DFT results

Within HSE06 hybrid DFT, the neutral point defect Va_Se in Pb7S5Se2 in R-3m, no. 166 (42-site supercell, all Δμ = 0 relative to the elemental phases) (remark: doubtful: it includes the strain energy of another functional's geometry) is found to have a formation energy of 2.4 eV.
Within DFT (PBEsol), the neutral point defect As_P (next to 4 Al) in GaAl3P2As2 in P3m1, no. 156 (32-site supercell, all Δμ = 0 relative to the elemental phases) is found to have a formation energy of 0.3 eV.